First-principles data

B4N3P (space group Cm), -0.5% biaxial strain in the (001) plane | B1WC | calculated E_gap 1.77 eV
ordered MoSi0.5Ge1.5 (space group C2, monoclinic) | DFT-PBEsol | electronic DOS in a window of about ±0.2 eV centered on the Fermi energy 0.349 states/eV per atom | G_Hill 90.54 GPa | Hill-averaged Young's modulus 233.2 GPa | polarization-averaged intraband plasma energy 2.551 eV | direction-averaged resistivity scaling figure of merit (ρ_0λ) 28.98 10⁻¹⁶ Ω m² | Poisson's ratio (Voigt–Reuss–Hill average) 0.288
Nb4V2C3 (space group P31m, trigonal) | optB88-vdW | E_form -0.50 eV atom⁻¹
In2Al5As4Bi3 (space group R3m, rhombohedral) | DFT-r2SCAN | E_form -0.26 eV atom⁻¹
MnGaSi (space group I4/mmm, tetragonal), (001) biaxial strain, ε = +2% | DFT-PBEsol | electronic DOS in a window of about ±0.2 eV centered on the Fermi energy 0.599 states/eV per atom | E_strain 9.272 meV per atom | average of the two in-plane principal stresses (tension taken as positive) 5.596 GPa
SrNi2Zn3 (space group P6/mmm, hexagonal) | DFT-PBEsol | atomic volume 16.0 Å^3/atom
LiHg2TlTe2Se2 (space group C2, monoclinic) | DFT-r2SCAN | average electron effective mass 0.05 m_0
ZnNbPt2 (space group P4/mmm, tetragonal) | DFT-PBEsol (remark: doubtful) | ⟨v_F⟩ 6.146 10⁵ m/s
Ta3W (space group Cmcm, orthorhombic), fixed V3W cell | DFT-PBEsol | λ_ep 0.480 | mean free path l_e of conduction electrons at 300 K 9.866 nm
ordered Ba0.5Sr0.5SnN2 (space group I-4, tetragonal), [110] axis strained uniaxially by +0.5% | DFT-HSE06 | calculated E_gap 2.27 eV
Co3InN (space group Pm-3m) | DFT-PBEsol | wavenumber of the lowest-lying optical phonon at the Brillouin zone centre (negative if imaginary) 163.0 1/cm
Ti5Cu (space group Cmmm, orthorhombic), fixed V5Cu cell | HISS | electronic DOS in a window of about ±0.2 eV centered on the Fermi energy 0.717 states/eV per atom
La4Y4Bi3Sb (space group I4mm, tetragonal) | PET-MAD-S 1.6 (machine-learned potential) | E_form -0.90 eV atom⁻¹
RbTe (space group Pbam, orthorhombic), fixed CsTe cell | DFT-HSE06 | calculated direct band gap 1.644 eV
Pb4SnSe3Te2 (space group R3m, rhombohedral) | PET-OMAD-S (machine-learned potential) | wavenumber of the lowest-lying optical phonon at the Brillouin zone centre (negative if imaginary) 26.39 1/cm
Sn3C (space group R-3m, rhombohedral) | DFT-PBEsol (remark: without LO-TO splitting) | highest optical phonon frequency at Γ 577 1/cm
Mo3Te2SSe3 (space group Cm, monoclinic) | rVV10 | atomic volume 22.6 Å^3/atom
Ta3S2 (space group I4/mmm, tetragonal) | r²SCAN+rVV10 | E_form -0.79 eV atom⁻¹
In3GaSe2S2 (space group Cm) | HSE06+D3(BJ) | calculated direct band gap 2.159 eV | orientationally averaged effective hole mass (harmonic average) 0.351 m_0 | G_Hill 23.30 GPa | Hill-averaged Young's modulus 58.34 GPa | Poisson's ratio (Voigt–Reuss–Hill average) 0.252
SrCaHgF6 (space group Imm2, orthorhombic) | r²SCAN+D3(BJ)-ATM (remark: doubtful) | orientationally averaged effective hole mass (harmonic average) 3.503 m_0
CsSnF2Br (space group Cm, monoclinic) | DFT-PBEsol | shortest center-to-vertex distance in the Sn coordination polyhedron 2.061 angstrom | maximum distance from Sn to its first-shell neighbors 2.061 angstrom
TaMoCN (space group P-3m1, trigonal) | DFT-HSE06 | E_form -0.43 eV atom⁻¹
LuScSe2 (space group P4/mmm, tetragonal) | PET-OMat-S (machine-learned potential) (remark: without LO-TO splitting) | highest optical phonon frequency at Γ 207 1/cm
CsO3 (space group P21), on the lattice of RbO3 | DFT-PBEsol | wavenumber of the lowest-lying optical phonon at the Brillouin zone centre (negative if imaginary) -122.8 1/cm